Relaxed structures from a DFT study of these cases:
- an O vacancy with added N near the interface of amorphous La2O3 on amorphous SiO2
- an O vacancy near the interface of amorphous La2O3 on amorphous SiO2

They can include metastable forms and reference structures, such as a clean host or a free molecule. Learned potentials proposed many of the starting structures, and made any amorphous part.

A periodic cell (La36NO123Si35, charge +2, net moment 1 μB), relaxed in r2SCAN:
195
Lattice="11 0 0 0 11 0 0 0 26.0342" pbc="T T T"
Si 1.358 3.892 0.049
O 4.519 5.817 0.017
O 5.717 8.122 0.268
O 0.907 8.212 0.291
La 1.345 0.842 0.432
O 7.409 10.857 0.561
O 9.963 0.477 0.802
La 8.724 2.993 0.76
O 2.737 3.352 0.798
La 10.336 6.438 0.841
O 0.117 3.315 0.923
O 3.03 10.374 1.055
La 2.801 7.15 1.33
O 6.016 3.342 1.549
O 8.79 5 2.174
O 5.391 10.645 2.418
La 7.261 9.064 2.47
O 0.923 6.149 2.551
O 9.53 8.382 2.597
La 6.454 5.419 2.722
O 1.295 0.876 2.898
O 8.55 2.055 2.896
O 4.113 5.857 2.928
La 2.73 3.999 3.207
La 10.067 0.07 3.264
La 6.281 1.663 3.366
O 2.637 8.331 3.393
La 3.182 10.586 3.411
O 6.38 7.572 4.041
O 3.823 2.258 4.217
La 9.652 3.948 4.18
La 0.21 7.624 4.176
O 7.938 10.269 4.424
O 6.847 4.126 4.501
O 1.018 3.799 4.752
O 0.302 9.887 4.939
O 10.238 1.722 5.034
La 3.991 7.226 4.974
La 1.48 1.628 5.489
O 3.569 5.042 5.64
O 6.306 1.5 5.697
O 10.01 5.771 5.698
O 3.105 10.59 5.958
O 1.767 7.43 6.144
La 7.395 8.498 6.072
La 5.298 3.526 6.155
La 8.443 0.973 6.303
La 1.399 5.175 6.713
O 5.267 8.128 6.929
La 1.305 9.567 7.02
O 1.678 2.759 7.566
O 8.727 3.011 7.607
O 7.383 10.338 7.652
La 4.808 10.572 7.732
O 10.517 0.206 7.846
La 8.819 5.521 7.835
O 8.738 7.846 7.898
O 6.186 4.857 8.116
O 5.045 1.95 8.347
O 10.944 5.056 8.672
O 2.672 10.296 8.765
La 10.672 2.47 8.929
O 2.9 5.376 8.858
La 4.911 6.737 8.991
La 9.17 9.81 9.125
La 3.273 3.115 9.239
La 7.058 2.859 9.301
O 5.05 9.074 9.813
O 8.915 1.328 10.089
O 8.432 4.584 10.15
La 1.113 5.962 10.472
O 0.356 8.372 10.594
O 1.358 3.099 10.659
La 2.647 9.425 10.807
O 3.148 7.124 11.117
O 6.11 6.664 11.161
O 8.503 9.771 11.419
O 4.158 3.701 11.577
O 3.575 0.634 11.658
O 6.489 2.27 11.691
La 6.314 8.903 11.669
La 8.067 5.389 12.146
La 8.597 1.16 12.27
N 4.514 10.893 12.288
Si 5.413 3.165 12.482
La 2.063 2.625 12.703
O 10.59 6.193 12.653
La 10.269 8.716 12.693
La 4.294 6.101 12.802
O 0.155 1.444 13.108
O 6.044 4.486 13.149
O 1.877 5.007 13.095
O 1.566 9.731 13.09
O 8.903 3.369 13.236
O 8.16 7.644 13.359
O 4.644 2.257 13.665
Si 0.543 5.592 13.823
Si 4.7 0.646 13.878
O 5.649 7.827 13.866
O 9.558 10.672 14.002
O 6.108 0.197 14.536
Si 10.644 0.753 14.502
O 3.313 0.251 14.596
Si 7.103 7.767 14.592
Si 2.057 10.181 14.551
Si 9.474 3.473 14.737
O 10.798 4.452 14.714
O 0.981 6.832 14.83
O 0.868 0.018 15.306
O 9.939 2.012 15.304
O 2.58 8.854 15.331
O 3.53 6.292 15.371
O 7.384 9.114 15.463
O 7.345 6.539 15.623
O 8.289 4.087 15.67
Si 2.253 7.325 15.71
Si 6.715 10.495 15.914
O 5.636 4.69 16.159
Si 7.224 5.108 16.347
O 7.792 0.445 16.647
Si 4.229 5.355 16.58
O 3.091 4.256 16.918
O 5.444 10.273 16.88
O 2.083 7.277 17.314
O 0.945 2.871 17.718
O 4.473 6.368 17.815
O 7.591 5.173 17.933
Si 8.257 1.168 18.023
O 9.864 1.337 18.118
O 7.541 2.612 18.17
Si 2.358 3.512 18.165
Si 3.331 7.396 18.371
O 3.902 8.884 18.446
Si 5.165 9.872 18.424
O 3.388 2.361 18.628
Si 10.732 2.552 18.756
O 9.743 3.837 18.903
Si 8.122 3.96 18.877
O 6.501 9.149 19.031
O 4.798 0.205 19.259
O 7.804 0.345 19.323
O 1.951 4.542 19.354
Si 3.737 1.291 19.788
O 2.869 6.931 19.817
Si 7.579 9.909 19.99
O 0.355 2.183 20.212
O 9.029 9.216 20.215
O 2.397 0.522 20.265
O 7.591 4.092 20.398
Si 2.499 5.525 20.514
O 4.381 2.147 21.01
Si 1.074 1.008 21.08
O 3.833 4.805 21.067
O 0.336 8.225 21.168
O 0.001 10.817 21.177
Si 10.239 9.406 21.303
O 6.809 10.119 21.389
O 1.478 5.936 21.711
Si 4.377 3.521 21.859
Si 7.429 3.843 21.98
Si 1.335 7.491 22.216
O 2.868 8.088 22.226
O 5.854 3.855 22.387
O 1.618 1.543 22.512
O 8.01 2.398 22.472
O 9.531 9.361 22.745
O 8.11 5.041 22.81
Si 6.3 10.096 22.887
O 4.746 9.699 23.115
O 3.476 3.334 23.199
Si 3.868 8.364 23.445
O 6.384 0.564 23.567
O 0.806 7.775 23.718
Si 2.437 2.176 23.759
O 4.915 7.198 23.823
O 7.161 9.043 23.763
Si 7.564 1.668 23.861
Si 8.742 8.705 23.962
O 8.966 7.129 24.11
Si 8.284 5.661 24.29
O 8.813 0.873 24.541
O 1.334 2.955 24.687
O 0.957 10.354 24.708
O 3.359 1.312 24.776
O 3.022 8.656 24.814
O 6.994 2.707 24.933
Si 1.316 8.833 24.901
O 6.839 5.913 25.037
O 9.205 4.855 25.297
Si 5.52 6.846 25.314
O 9.194 9.338 25.378
La 4.869 3.552 25.632
O 1.373 5.471 25.901
Si 8.844 10.864 25.858
La 4.917 10.474 26.029

A periodic cell (La36NO123Si35, charge +2, net moment 1 μB), relaxed in r2SCAN:
195
Lattice="11 0 0 0 11 0 0 0 26.0342" pbc="T T T"
O 4.502 5.818 0.02
La 4.921 10.465 0
Si 1.357 3.879 0.078
O 5.714 8.117 0.272
O 0.901 8.201 0.293
La 1.34 0.819 0.442
O 7.398 10.85 0.561
O 9.954 0.461 0.814
La 8.72 2.985 0.77
O 2.734 3.334 0.827
O 0.112 3.293 0.941
La 10.337 6.433 0.881
O 3.036 10.354 1.069
La 2.795 7.157 1.354
O 5.997 3.34 1.567
O 8.787 4.995 2.188
O 5.398 10.632 2.435
La 7.262 9.065 2.492
O 0.907 6.147 2.598
La 6.452 5.412 2.743
O 9.56 8.411 2.672
O 1.271 0.82 2.903
O 8.543 2.033 2.892
O 4.114 5.878 2.936
La 2.755 4.005 3.23
La 10.058 0.039 3.276
La 6.28 1.669 3.389
O 2.612 8.332 3.427
La 3.196 10.584 3.421
O 6.389 7.566 4.044
O 3.772 2.211 4.224
La 9.673 3.948 4.184
La 0.231 7.612 4.254
O 7.94 10.261 4.447
O 6.836 4.085 4.496
O 1.046 3.78 4.776
O 10.222 1.72 5.023
La 4.007 7.266 4.997
O 0.331 9.903 5.057
La 1.457 1.599 5.467
O 3.619 5.063 5.639
O 6.274 1.476 5.716
O 10.015 5.781 5.675
O 3.187 10.452 5.976
La 7.449 8.457 6.084
La 5.321 3.543 6.213
La 8.428 0.965 6.311
O 1.801 7.438 6.274
La 1.506 5.103 6.769
O 5.308 8.095 6.93
La 1.355 9.618 7.071
O 1.67 2.679 7.542
O 8.727 3.012 7.611
O 7.38 10.301 7.621
La 4.908 10.545 7.678
O 10.522 0.245 7.82
La 8.879 5.551 7.834
O 8.837 7.867 7.894
O 6.335 4.947 8.035
O 5.13 1.999 8.319
O 10.997 4.974 8.659
La 10.63 2.445 8.909
O 2.989 5.088 8.886
O 2.744 10.892 8.864
La 4.875 6.624 8.955
La 9.244 9.819 9.154
La 3.157 2.444 9.305
La 7.068 2.949 9.323
O 4.908 9.063 9.736
O 8.879 1.358 10.087
O 8.464 4.639 10.167
La 1.323 5.574 10.456
O 0.238 8.898 10.49
La 2.584 9.513 10.734
O 1.299 3.114 10.751
O 6.073 6.66 11.109
O 3.084 7.128 11.057
O 8.4 9.803 11.399
O 4.082 3.663 11.58
La 6.252 8.904 11.581
O 3.518 0.676 11.687
O 6.438 2.273 11.678
La 8.071 5.417 12.159
La 8.539 1.159 12.26
N 4.487 10.929 12.271
Si 5.363 3.176 12.467
O 10.621 6.248 12.616
La 10.269 8.776 12.617
La 2.046 2.64 12.821
La 4.275 6.136 12.764
O 0.143 1.422 13.082
O 6.004 4.509 13.104
O 1.889 5.023 13.095
O 1.607 9.704 13.065
O 8.873 3.369 13.222
O 8.156 7.665 13.32
O 4.637 2.271 13.687
Si 0.542 5.628 13.795
O 5.644 7.854 13.813
Si 4.693 0.658 13.877
O 9.531 10.671 13.985
O 6.104 0.205 14.524
Si 10.627 0.744 14.478
Si 7.097 7.788 14.548
Si 2.062 10.166 14.533
O 3.307 0.252 14.592
O 10.801 4.451 14.648
Si 9.472 3.477 14.71
O 0.984 6.828 14.84
O 9.945 2.018 15.28
O 2.585 8.852 15.333
O 0.855 10.999 15.268
O 3.541 6.294 15.362
O 7.371 9.118 15.446
O 7.327 6.544 15.571
O 8.307 4.109 15.657
Si 2.261 7.321 15.71
Si 6.713 10.501 15.904
O 5.646 4.686 16.149
Si 7.23 5.124 16.326
O 7.79 0.45 16.64
Si 4.238 5.351 16.567
O 3.099 4.249 16.903
O 5.442 10.285 16.872
O 2.095 7.268 17.314
O 0.951 2.871 17.71
O 4.482 6.357 17.808
O 7.6 5.19 17.915
Si 8.254 1.18 18.016
O 9.862 1.346 18.11
O 7.543 2.628 18.157
Si 2.362 3.517 18.157
Si 3.345 7.389 18.367
O 3.914 8.878 18.434
Si 5.167 9.877 18.416
O 3.389 2.37 18.635
Si 10.734 2.559 18.747
O 9.749 3.849 18.884
Si 8.128 3.976 18.864
O 6.507 9.163 19.023
O 4.787 0.205 19.253
O 7.798 0.364 19.321
O 1.95 4.558 19.333
Si 3.732 1.292 19.791
O 2.891 6.931 19.818
Si 7.577 9.927 19.989
O 0.352 2.193 20.207
O 9.028 9.237 20.217
O 2.39 0.53 20.269
O 7.609 4.102 20.392
Si 2.496 5.527 20.507
O 4.382 2.138 21.017
Si 1.069 1.022 21.085
O 3.814 4.789 21.07
O 0.337 8.242 21.168
O 10.994 10.835 21.192
Si 10.237 9.42 21.309
O 6.8 10.127 21.386
O 1.468 5.944 21.695
Si 4.377 3.514 21.863
Si 7.435 3.846 21.975
Si 1.331 7.496 22.211
O 2.866 8.088 22.227
O 5.857 3.863 22.368
O 1.613 1.561 22.515
O 8.006 2.398 22.473
O 8.114 5.034 22.821
O 9.528 9.36 22.75
Si 6.294 10.101 22.886
O 4.741 9.701 23.118
O 3.49 3.325 23.213
Si 3.865 8.363 23.447
O 6.379 0.568 23.569
O 0.803 7.766 23.716
Si 2.437 2.177 23.77
O 4.913 7.198 23.826
O 7.155 9.048 23.76
Si 7.558 1.673 23.865
Si 8.734 8.703 23.964
O 8.953 7.127 24.112
Si 8.279 5.658 24.302
O 8.806 0.876 24.551
O 1.341 2.961 24.703
O 0.95 10.343 24.713
O 3.349 1.302 24.786
O 3.016 8.65 24.816
O 6.987 2.711 24.938
Si 1.31 8.82 24.902
O 6.828 5.903 25.041
O 9.201 4.862 25.317
Si 5.512 6.841 25.319
O 9.185 9.335 25.382
La 4.861 3.552 25.648
Si 8.835 10.859 25.862
O 1.37 5.461 25.95

A periodic cell (La36NO123Si35, net moment 1 μB), relaxed in r2SCAN:
195
Lattice="11 0 0 0 11 0 0 0 26.0342" pbc="T T T"
Si 1.307 3.93 0.069
La 4.889 10.476 0.073
O 5.65 8.134 0.249
O 0.878 8.24 0.291
La 1.299 0.885 0.438
O 7.358 10.858 0.559
O 9.917 0.473 0.812
La 8.673 3.026 0.814
O 2.673 3.397 0.848
O 0.057 3.301 0.885
La 10.267 6.499 0.931
O 2.982 10.433 1.08
La 2.757 7.136 1.346
O 5.954 3.365 1.545
O 8.733 4.982 2.225
O 9.511 8.324 2.515
O 5.345 10.655 2.462
O 0.872 6.153 2.602
La 7.265 9.108 2.556
La 6.371 5.462 2.744
O 1.219 0.942 2.846
O 8.454 2.03 2.893
O 4.042 5.85 2.92
La 10.06 0.119 3.271
La 2.629 4.05 3.32
O 2.615 8.342 3.337
La 6.182 1.728 3.39
La 3.067 10.592 3.464
O 6.355 7.571 3.993
La 0.205 7.655 4.232
O 3.644 2.22 4.3
La 9.439 4.037 4.326
O 6.79 4.104 4.461
O 8.094 10.128 4.506
O 0.925 3.902 4.934
O 0.54 10.001 4.923
O 10.159 1.755 4.989
La 4.012 7.382 5.025
La 1.341 1.654 5.533
O 6.349 1.518 5.648
O 9.462 6.088 5.553
O 3.702 5.104 5.655
O 3.441 9.97 5.899
O 1.7 7.359 6.048
La 7.63 8.241 6.088
La 8.439 0.902 6.342
La 5.351 3.564 6.278
La 1.716 5.125 6.912
O 5.495 7.932 6.934
La 1.496 9.547 7.075
O 1.76 2.641 7.568
O 8.827 3.02 7.553
O 7.468 10.196 7.572
O 10.624 0.246 7.745
La 5.031 10.338 7.686
La 8.937 5.555 7.94
O 6.435 4.893 8.036
O 8.928 7.838 8.052
O 5.244 1.936 8.28
O 0.093 4.933 8.668
O 2.842 10.838 8.731
La 10.717 2.443 8.912
O 3.152 4.942 8.922
La 4.932 6.609 9.021
La 9.334 9.829 9.196
La 7.14 2.92 9.298
La 3.278 2.252 9.35
O 5.029 8.991 9.716
O 8.941 1.33 10.048
O 8.544 4.6 10.187
La 1.484 5.5 10.481
O 0.211 9.056 10.569
O 1.387 3.029 10.716
La 2.657 9.482 10.72
O 6.135 6.617 11.184
O 3.162 7.082 11.181
O 8.408 9.824 11.426
O 3.483 0.685 11.565
O 6.553 2.387 11.622
O 4.15 3.7 11.623
La 6.252 8.936 11.651
N 4.6 10.823 12.123
La 8.565 1.147 12.237
La 8.094 5.399 12.167
Si 5.435 3.168 12.478
O 10.687 6.224 12.581
La 10.308 8.782 12.639
La 2.166 2.495 12.773
La 4.339 6.091 12.833
O 0.149 1.439 13.083
O 1.596 9.652 13.078
O 6.061 4.47 13.202
O 1.898 4.91 13.16
O 8.885 3.353 13.262
O 8.217 7.641 13.376
O 4.743 2.159 13.612
Si 4.707 0.516 13.679
Si 0.564 5.598 13.79
O 5.695 7.813 13.896
O 9.533 10.703 14.019
O 6.081 0.051 14.451
O 3.308 0.273 14.494
Si 10.65 0.766 14.481
Si 2.086 10.174 14.505
Si 7.155 7.76 14.595
Si 9.478 3.482 14.744
O 10.725 4.549 14.721
O 1.024 6.839 14.801
O 0.885 0.011 15.26
O 10.011 2.044 15.317
O 3.557 6.315 15.395
O 2.615 8.881 15.354
O 7.421 9.079 15.524
O 7.391 6.511 15.617
O 8.283 4.035 15.719
Si 2.27 7.348 15.692
Si 6.698 10.468 15.859
O 5.637 4.7 16.196
Si 7.235 5.095 16.351
O 7.74 0.494 16.571
Si 4.233 5.375 16.597
O 3.086 4.28 16.937
O 5.457 10.258 16.879
O 2.072 7.286 17.3
O 0.929 2.884 17.706
O 4.46 6.38 17.847
O 7.586 5.18 17.948
Si 8.223 1.177 17.958
O 9.833 1.343 18.08
O 7.514 2.616 18.177
Si 2.335 3.532 18.164
Si 3.305 7.413 18.365
O 3.872 8.903 18.449
Si 5.147 9.877 18.414
O 3.354 2.376 18.637
Si 10.709 2.546 18.727
O 9.728 3.832 18.899
Si 8.107 3.959 18.879
O 6.449 9.138 19.082
O 4.777 0.221 19.238
O 7.778 0.322 19.24
O 1.912 4.554 19.358
Si 3.725 1.305 19.786
O 2.821 6.952 19.809
Si 7.547 9.931 19.987
O 0.332 2.167 20.183
O 8.993 9.233 20.224
O 2.394 0.535 20.286
O 7.592 4.09 20.406
Si 2.469 5.544 20.508
O 4.383 2.168 20.997
O 3.812 4.824 21.04
Si 1.057 1.018 21.079
O 0.281 8.22 21.173
O 10.996 10.817 21.17
Si 10.207 9.421 21.31
O 6.81 10.227 21.39
O 1.458 5.951 21.716
Si 4.36 3.545 21.843
Si 7.413 3.849 21.989
Si 1.298 7.507 22.221
O 2.819 8.126 22.208
O 5.833 3.891 22.368
O 1.574 1.582 22.509
O 7.967 2.397 22.483
O 8.107 5.032 22.823
O 9.503 9.408 22.75
Si 6.261 10.145 22.876
O 4.706 9.732 23.042
O 3.447 3.361 23.168
Si 3.825 8.415 23.423
O 6.326 0.595 23.593
O 0.777 7.795 23.721
O 7.118 9.073 23.73
Si 2.403 2.221 23.756
O 4.863 7.239 23.793
Si 7.515 1.69 23.888
Si 8.697 8.732 23.949
O 8.921 7.156 24.045
Si 8.249 5.694 24.295
O 8.763 0.882 24.551
O 1.323 3.026 24.677
O 0.905 10.38 24.698
O 3.32 1.359 24.773
O 2.987 8.716 24.792
O 6.952 2.744 24.943
Si 1.279 8.864 24.906
O 6.789 5.96 24.994
O 9.147 4.921 25.341
Si 5.461 6.868 25.285
O 9.141 9.349 25.371
La 4.798 3.554 25.671
O 1.306 5.507 25.934
Si 8.794 10.871 25.869
O 4.46 5.827 26.001

A periodic cell (La36NO123Si35, charge +1, net moment 2 μB), relaxed in r2SCAN:
195
Lattice="11 0 0 0 11 0 0 0 26.0342" pbc="T T T"
O 4.595 5.755 0.024
La 4.915 10.409 0.027
Si 1.395 3.872 0.117
O 5.791 8.068 0.265
O 0.961 8.162 0.373
La 1.376 0.826 0.481
O 7.441 10.868 0.613
La 8.759 2.98 0.688
O 10.018 0.418 0.793
O 2.761 3.332 0.885
La 10.349 6.413 0.888
O 0.139 3.303 0.968
O 3.047 10.415 1.086
La 2.822 6.958 1.392
O 6.1 3.212 1.53
O 8.759 4.995 2.128
La 7.271 8.914 2.399
O 5.417 10.491 2.387
O 0.883 5.978 2.637
O 9.565 8.321 2.627
O 8.691 2.029 2.757
La 6.489 5.229 2.833
O 4.112 5.664 2.94
O 1.349 0.849 2.99
La 6.478 1.455 3.261
La 10.077 10.982 3.272
La 2.779 3.763 3.368
O 2.67 8.235 3.4
La 3.21 10.55 3.486
O 6.42 7.445 4
La 9.79 3.89 4.076
O 4.221 2.127 4.213
La 0.221 7.527 4.246
O 7.886 10.368 4.25
O 7.04 3.831 4.539
O 1.084 3.533 4.881
O 10.073 1.651 4.999
La 4.022 7.152 4.97
O 0.192 9.788 5.087
O 5.88 1.144 5.605
O 3.632 4.884 5.582
O 10.093 5.717 5.582
La 1.143 1.379 5.883
O 2.973 10.462 5.892
La 7.41 8.606 6.021
La 5.361 3.51 6.2
O 1.859 7.326 6.189
La 8.369 1.132 6.376
La 1.482 5.018 6.789
O 5.256 8.21 6.794
La 1.288 9.369 7.111
O 7.356 10.405 7.527
O 8.626 3.118 7.553
La 4.786 10.582 7.595
O 10.414 0.454 7.664
O 1.464 2.717 7.739
La 8.835 5.635 7.728
O 8.885 7.986 7.711
O 6.29 5.032 7.936
O 5.063 2.077 8.216
O 10.93 5.17 8.581
O 2.62 10.593 8.592
O 2.93 5.204 8.822
La 4.781 6.698 8.969
La 9.278 9.937 9.088
La 10.47 2.727 9.164
La 6.963 3.073 9.303
La 3.111 2.66 9.423
O 4.94 9.134 9.682
O 8.685 1.392 10.054
O 8.576 4.626 10.074
O 0.251 8.942 10.314
La 1.232 5.829 10.449
O 1.149 3.487 10.704
La 2.63 9.791 10.72
O 6.055 6.515 10.981
O 3.095 7.24 10.975
O 2.815 1.135 11.18
O 8.481 9.769 11.29
La 6.35 8.811 11.483
O 6.497 2.736 11.601
O 4.043 3.887 11.559
La 7.977 5.338 12.111
La 8.229 1.079 12.245
N 5.659 10.982 12.348
Si 5.296 3.371 12.464
La 10.269 8.8 12.524
O 10.63 6.321 12.578
La 1.981 2.574 12.686
O 10.941 1.474 12.842
La 4.152 6.222 12.754
O 1.563 9.604 12.977
O 1.881 5.104 13.104
O 8.758 3.343 13.196
O 5.874 4.655 13.252
O 8.138 7.628 13.265
O 4.617 2.273 13.507
Si 4.92 0.672 13.711
O 5.633 7.835 13.748
Si 0.523 5.677 13.776
O 9.547 10.653 13.95
O 3.474 0.095 14.187
Si 10.611 0.81 14.287
Si 2.119 10.201 14.356
Si 7.077 7.801 14.491
Si 9.42 3.491 14.65
O 10.708 4.512 14.577
O 6.103 0.525 14.83
O 0.94 6.856 14.875
O 1.003 0.238 14.98
O 9.957 2.042 15.192
O 2.505 8.939 15.317
O 7.307 9.192 15.309
O 3.509 6.388 15.399
O 8.27 4.128 15.628
O 7.329 6.609 15.588
Si 2.211 7.407 15.717
Si 6.706 10.528 15.962
O 5.625 4.768 16.189
Si 7.223 5.167 16.306
Si 4.218 5.438 16.582
O 7.858 0.307 16.787
O 3.089 4.328 16.938
O 5.458 10.184 16.932
O 2.072 7.393 17.332
O 0.982 2.88 17.738
O 4.447 6.432 17.842
O 7.619 5.185 17.9
Si 8.307 1.151 18.081
O 7.589 2.602 18.143
O 9.915 1.337 18.151
Si 2.389 3.541 18.17
Si 3.305 7.451 18.404
Si 5.191 9.877 18.485
O 3.435 2.395 18.614
O 3.911 8.916 18.59
Si 10.765 2.571 18.77
Si 8.147 3.966 18.836
O 9.77 3.853 18.892
O 6.545 9.188 19.097
O 4.844 0.246 19.281
O 7.869 0.408 19.442
O 1.971 4.527 19.396
Si 3.774 1.333 19.785
O 2.808 6.946 19.831
Si 7.614 9.952 20.052
O 0.37 2.212 20.242
O 2.43 0.573 20.27
O 9.055 9.239 20.282
O 7.614 4.072 20.367
Si 2.491 5.538 20.541
O 4.397 2.197 21.012
Si 1.109 1.041 21.096
O 3.839 4.857 21.113
O 0.056 10.833 21.203
O 0.343 8.234 21.25
Si 10.271 9.438 21.359
O 6.821 10.145 21.442
O 1.467 5.927 21.748
Si 4.4 3.561 21.875
Si 7.46 3.816 21.95
Si 1.339 7.473 22.279
O 2.877 8.058 22.278
O 7.999 2.348 22.441
O 5.89 3.885 22.37
O 1.647 1.565 22.539
O 8.189 4.984 22.785
O 9.563 9.433 22.805
Si 6.299 10.085 22.928
O 3.517 3.345 23.226
O 4.751 9.67 23.155
Si 3.889 8.324 23.487
O 6.374 0.548 23.622
Si 2.473 2.189 23.787
O 4.943 7.158 23.837
O 0.835 7.738 23.794
O 7.173 9.027 23.78
Si 7.57 1.65 23.852
O 8.998 7.126 24.021
Si 8.757 8.702 23.969
Si 8.349 5.648 24.248
O 8.811 0.854 24.559
O 1.381 2.958 24.738
O 3.393 1.32 24.799
O 1.004 10.306 24.774
O 7.025 2.733 24.89
O 3.066 8.605 24.875
O 6.905 5.891 24.993
Si 1.361 8.786 24.982
O 9.29 4.879 25.266
Si 5.581 6.794 25.313
O 9.172 9.297 25.416
La 4.894 3.482 25.67
Si 8.861 10.841 25.881
O 1.415 5.449 25.951

A periodic cell (La36NO123Si35, charge -1), relaxed in r2SCAN:
195
Lattice="11 0 0 0 11 0 0 0 26.0342" pbc="T T T"
Si 1.359 3.882 0.052
La 4.892 10.41 0.084
O 5.724 8.055 0.26
O 0.938 8.175 0.358
La 1.323 0.856 0.462
O 7.398 10.816 0.572
O 9.962 0.419 0.798
La 8.702 2.97 0.762
O 2.717 3.329 0.823
O 0.105 3.285 0.881
La 10.316 6.408 0.908
O 2.997 10.441 1.072
La 2.809 6.968 1.384
O 6.122 3.22 1.512
O 8.766 4.946 2.168
O 5.368 10.501 2.422
La 7.244 8.926 2.451
O 0.898 6.031 2.586
O 9.514 8.225 2.55
O 8.606 2.01 2.822
La 6.449 5.265 2.791
O 1.266 0.907 2.889
O 4.089 5.66 2.904
La 10.041 0.013 3.287
La 2.679 3.751 3.34
La 6.356 1.468 3.424
O 2.712 8.244 3.369
La 3.099 10.596 3.485
O 4.08 2.147 4.019
O 6.386 7.437 4.004
La 9.615 3.851 4.221
La 0.189 7.516 4.21
O 7.883 10.241 4.308
O 6.98 3.984 4.536
O 0.973 3.553 4.912
La 4 7.103 4.945
O 0.323 9.79 4.898
O 10.059 1.592 5.037
O 3.554 4.854 5.563
O 10.027 5.755 5.589
O 6.273 1.361 5.759
La 1.145 1.431 5.918
O 2.999 10.611 5.903
O 1.82 7.297 6.084
La 7.38 8.54 6.065
La 5.318 3.451 6.175
La 8.426 1.013 6.523
La 1.427 5.051 6.777
O 5.214 8.175 6.806
La 1.303 9.368 7.034
O 8.741 3.121 7.531
O 10.583 0.154 7.633
O 7.341 10.265 7.639
La 8.8 5.595 7.733
O 8.903 7.928 7.726
La 4.822 10.57 7.656
O 1.409 2.752 7.8
O 6.281 4.963 7.962
O 4.973 2.045 8.253
O 10.91 5.246 8.597
O 2.657 10.287 8.587
O 2.899 5.333 8.805
La 4.798 6.742 9.006
La 9.348 9.807 9.117
La 6.971 2.983 9.24
La 10.476 2.848 9.326
La 3.113 2.876 9.427
O 4.973 9.13 9.699
O 8.694 1.349 9.969
O 8.617 4.533 10.065
La 1.165 6.057 10.428
O 0.262 8.658 10.381
La 2.71 9.8 10.746
O 1.154 3.673 10.759
O 2.685 1.209 11.02
O 6.058 6.483 11.016
O 3.132 7.292 11.01
O 8.568 9.738 11.319
La 6.386 8.889 11.542
O 6.567 2.879 11.557
O 4.069 3.912 11.574
La 7.929 5.295 12.077
La 8.192 1.038 12.221
N 5.962 10.992 12.355
Si 5.329 3.375 12.463
O 10.691 6.306 12.606
La 10.276 8.756 12.596
La 2.037 2.597 12.656
O 10.967 1.556 12.803
La 4.174 6.219 12.757
O 1.547 9.585 12.963
O 8.764 3.359 13.223
O 1.943 5.094 13.239
O 5.87 4.642 13.311
O 8.158 7.583 13.313
O 4.667 2.218 13.428
Si 5.084 0.608 13.598
Si 0.561 5.679 13.825
O 5.639 7.796 13.794
O 9.649 10.679 13.968
O 3.588 10.983 13.958
Si 10.681 0.873 14.242
Si 2.188 10.23 14.278
Si 7.085 7.798 14.515
O 10.698 4.564 14.644
Si 9.433 3.513 14.665
O 1.141 0.36 14.879
O 0.949 6.901 14.905
O 6.024 0.609 14.963
O 10.016 2.072 15.193
O 2.515 9.001 15.315
O 7.308 9.227 15.275
O 3.523 6.445 15.433
O 8.272 4.132 15.66
O 7.34 6.645 15.663
Si 2.227 7.47 15.72
Si 6.669 10.532 15.962
O 5.626 4.797 16.226
Si 7.231 5.181 16.328
Si 4.22 5.479 16.597
O 7.824 0.265 16.841
O 5.447 10.077 16.936
O 3.083 4.371 16.953
O 2.082 7.471 17.341
O 0.992 2.871 17.724
O 7.625 5.183 17.927
O 4.44 6.457 17.875
Si 8.303 1.138 18.092
O 9.915 1.325 18.13
O 7.592 2.593 18.154
Si 2.39 3.548 18.16
Si 3.294 7.474 18.43
Si 5.203 9.861 18.499
O 3.447 2.405 18.589
Si 10.771 2.552 18.748
O 3.916 8.922 18.692
Si 8.158 3.955 18.84
O 9.784 3.839 18.882
O 6.562 9.195 19.12
O 4.875 0.267 19.246
O 1.953 4.502 19.408
O 7.899 0.424 19.481
Si 3.792 1.339 19.753
O 2.756 6.934 19.828
Si 7.628 9.962 20.07
O 2.451 0.566 20.228
O 0.373 2.179 20.218
O 9.065 9.231 20.271
O 7.643 4.059 20.374
Si 2.477 5.523 20.543
O 4.407 2.203 20.983
Si 1.13 1.016 21.069
O 3.845 4.859 21.089
O 0.326 8.195 21.24
O 0.091 10.795 21.181
Si 10.277 9.418 21.354
O 6.839 10.15 21.457
O 1.466 5.904 21.762
Si 4.405 3.562 21.856
Si 7.467 3.805 21.956
O 5.893 3.889 22.343
Si 1.329 7.457 22.282
O 2.858 8.059 22.262
O 7.994 2.335 22.442
O 1.67 1.546 22.5
O 8.188 4.975 22.787
O 9.555 9.429 22.789
Si 6.291 10.088 22.937
O 4.74 9.669 23.116
O 3.516 3.341 23.193
Si 3.868 8.339 23.475
O 6.35 0.554 23.617
Si 2.473 2.188 23.762
O 4.913 7.164 23.817
O 0.82 7.737 23.785
O 7.166 9.026 23.779
Si 7.557 1.645 23.861
O 8.989 7.119 23.985
Si 8.752 8.696 23.96
Si 8.331 5.649 24.252
O 8.79 0.824 24.543
O 1.362 2.972 24.665
O 0.967 10.311 24.737
O 3.382 1.321 24.775
O 7.016 2.734 24.884
O 3.042 8.629 24.852
O 6.884 5.923 24.969
Si 1.335 8.8 24.974
O 9.243 4.878 25.284
Si 5.541 6.789 25.297
O 9.18 9.286 25.398
La 4.872 3.447 25.715
O 1.379 5.457 25.899
Si 8.829 10.821 25.874
O 4.563 5.73 26.014
